Computed values

We ran ωB97M-V//ωB97X-D3(BJ) on the gas-phase dissociation MoF5(SMe) → MoF5 + SMe (remark: not checked against measurements) and found that its dissociation energy at 0 K is 1.08 eV.

When the gas-phase dissociation Mo(O)Me → MoMe + O is calculated with ωB97M-V//ωB97X-D3(BJ) (remark: not checked against measurements), the dissociation energy at 0 K is 5.98 eV.

When the vapor-phase elimination of atomic F from YFCl$_{2}$ to give YCl$_{2}$ is calculated with CCSD(T)//ωB97X-D3(BJ) (remark: not checked against measurements), the dissociation energy at 0 K is 6.83 eV.

When the gas-phase dissociation W(O)Me2 → WMe2 + O is calculated with CCSD(T)//ωB97X-D3(BJ) (remark: not checked against measurements; a ground state's spin is unsure), the dissociation energy at 0 K is 7.72 eV.

When the gas-phase dissociation Si2HCl5 → Si(SiCl3)Cl2 + H (parent molecule: pentachlorodisilane) is calculated with ωB97M-V//ωB97X-D3(BJ) (remark: not checked against measurements), the dissociation energy at 0 K is 3.75 eV.

When the In(O$_{2}$CH) + O$_{2}$CH dissociation channel of the isolated In(O$_{2}$CH)$_{2}$ molecule is calculated with B2GP-PLYP-D3(BJ)//ωB97X-D3(BJ) (remark: not checked against measurements), the dissociation energy at 0 K is 2.25 eV.

When the gas-phase dissociation SiHMe(OEt)2 → SiMe(OEt)2 + H is calculated with CCSD(T)//ωB97X-D3(BJ) (remark: not checked against measurements), the dissociation energy at 0 K is 4.08 eV.

We ran CCSD(T)//ωB97X-D3(BJ) on the gas-phase dissociation tBuCl → CH3CCl(CH2)CH3 + H (parent molecule: tert-butyl chloride) (remark: not checked against measurements) and found that its dissociation energy at 0 K is 4.32 eV.

We ran PBE0-D3(BJ)//ωB97X-D3(BJ) on the gas-phase dissociation Mo(CO)4(SMe2) → Mo(CO)4 + Me2S (remark: not checked against measurements) and found that its dissociation energy at 0 K is 1.47 eV.

When the gas-phase dissociation MoCl(NCMe) → MoCl + MeCN (NCMe: acetonitrile) is calculated with CCSD(T)//ωB97X-D3(BJ) (remark: not checked against measurements; a ground state's spin is unsure), the dissociation energy at 0 K is 1.42 eV.

When the scission of a free B$_{2}$H$_{6}$ molecule yielding two separate BH$_{3}$ fragments is calculated with PBE0-D3(BJ)//ωB97X-D3(BJ) (remark: not checked against measurements), the dissociation energy at 0 K is 1.88 eV.

We ran PBE0-D3(BJ)//ωB97X-D3(BJ) on the gas-phase dissociation Al(tBu)Cl2 → Al(tBu)Cl + Cl (remark: not checked against measurements) and found that its dissociation energy at 0 K is 4.91 eV.

When the gas-phase dissociation Cu(CO)3 → Cu(CO)2 + CO is calculated with B2GP-PLYP-D3(BJ)//ωB97X-D3(BJ) (remark: not checked against measurements), the dissociation energy at 0 K is 1.06 eV.

When the splitting of a free RuCl₂(NH₂) molecule into neutral RuCl(NH₂) and Cl fragments is calculated with r2SCAN-D4//ωB97X-D3(BJ) (remark: not checked against measurements), the dissociation energy at 0 K is 3.32 eV.

We ran B2GP-PLYP-D3(BJ)//ωB97X-D3(BJ) on the gas-phase dissociation HfEt(NMe2)3 → Hf(NMe2)3 + C2H5 (remark: not checked against measurements) and found that its dissociation energy at 0 K is 3.22 eV.

We ran B2GP-PLYP-D3(BJ)//ωB97X-D3(BJ) on the gas-phase dissociation InH2(NEt2) → InH2 + NEt2 (remark: not checked against measurements) and found that its dissociation energy at 0 K is 2.75 eV.